{"compound": "LuZr₃In₂", "space_group": "P-3m1", "method": "DFT (LDA)", "average volume per atom [A^3/atom]": 22}
{"compound": "MgAs₂", "space_group": "I4₁22", "method": "SevenNet-0 (machine-learned potential)", "remark": "without LO-TO splitting", "highest Γ-point phonon frequency [cm⁻¹]": 248}
{"compound": "alpha-cristobalite SiO2", "space_group": "P41212", "system": "-1% biaxial strain in the (110) plane", "method": "PET-MAD-S 1.6 (machine-learned potential)", "E_strain [meV per atom]": 0.452, "average in-plane normal stress (+ tensile, − compressive) [GPa]": -0.492}
{"compound": "Hg2Mg2Se3Te", "space_group": "P-4m2", "system": "-1.6% biaxial strain in the (100) plane", "method": "DFT-r2SCAN", "remark": "without LO-TO splitting", "highest Γ-point phonon frequency [cm⁻¹]": 294}
{"compound": "Ba₃Hf₂O₇", "space_group": "I4/mmm", "system": "+1.5% biaxial strain in (100), no Poisson relaxation", "method": "DFT-r2SCAN", "static dielectric constant": 36}
{"compound": "Ti₃Ir₂AgGaAl₂", "space_group": "Amm2", "method": "SevenNet-l3i5 (machine-learned potential)", "remark": "without LO-TO splitting", "highest Γ-point phonon frequency [cm⁻¹]": 328}
{"compound": "ZnSnTeO6", "space_group": "P312", "system": "on the lattice of CdSnTeO6", "method": "HSE06+BSE", "index of refraction at 589 nm (excitons included)": 2.075}
{"compound": "TaVCN", "space_group": "P-3m1", "method": "DFT-PBEsol", "lowest zone-center optical phonon frequency (negative if imaginary) [cm⁻¹]": 96.62, "phonon resistivity ρ_ph perpendicular to c at T = 300 K [μΩ-cm]": 37.61, "phonon contribution to the c-axis resistivity at 300 K [μΩ-cm]": 78.61, "λ_e-ph": 0.650, "conduction-electron mean free path at 300 K [nm]": 2.454}
{"compound": "Ti5CN4", "space_group": "P-6m2", "method": "TM", "net magnetization [μB per atom]": 0.1}
{"compound": "In₂Ga₃BP₆", "space_group": "Pmm2", "method": "HISS", "calculated E_g^dir [eV]": 1.433}
{"compound": "Ba₃Bi₄O₉", "space_group": "R32", "method": "DD-r²SCANH+SOC", "calculated E_g^dir [eV]": 1.937}
{"compound": "AlB3AsSb3", "space_group": "Pmm2", "method": "DFT-HSE06", "calculated E_g^dir [eV]": 1.132}
{"compound": "Mg₂PbGeSb₄", "space_group": "I-4", "method": "BLYP", "enthalpy of formation [eV/atom]": -0.2}
{"compound": "CrIr₃", "space_group": "Pm-3m", "method": "SCAN", "electronic DOS in a window of about ±0.2 eV centered on the Fermi energy [states/eV per atom]": 0.665, "mean magnitude of the group velocity on the Fermi surface [10⁵ m/s]": 5.906, "spin polarization around the Fermi energy [%]": 38.44, "highest spin magnetic moment among all atomic sites [μB]": 2.316}
{"compound": "D019 Fe₃Sn", "system": "+0.5% [1-100] uniaxial strain", "method": "DFT-PBEsol", "remark": "without LO-TO splitting", "highest Γ-point phonon frequency [cm⁻¹]": 271}
{"compound": "CsRbS", "space_group": "P6₃/mmc", "method": "DFT-PBEsol", "mean high-frequency relative permittivity": 4.202, "n_avg (long-wavelength limit, mean over directions)": 2.050, "birefringence (n_e − n_o)": -0.056}